First-principles data

Within DFT (r2SCAN), In1 O6 Rh1 Sb1 (P-31c) is found to have a number of electrons in occupied 5s states per Sb atom of 0.7, a normalized first moment of the occupied Sb 5s projected density of states about EF of -8.56 eV, a number of electrons in occupied 5p states per Sb atom of 1.0, a normalized first moment of the occupied Sb 5p projected density of states about EF of -5.55 eV, a number of electrons in occupied 2p states per O atom of 4.9 and a normalized first moment of the occupied O 2p projected density of states about EF of -3.58 eV.